Computed values

Se (selenium) (space group P2₁2₁2₁), Liᵢ⁰, 32-atom cell, chemical potentials of the pure elements / vdW-DF-cx (remark: doubtful: it includes the strain energy of another functional's geometry) / E_f: -1.3 eV
Ba6Sr2Pd (space group Fm-3m), neutral Sr vacancy, 36-atom cell, from the pure elements / PBEsol (remark: doubtful) / E_f: 0.9 eV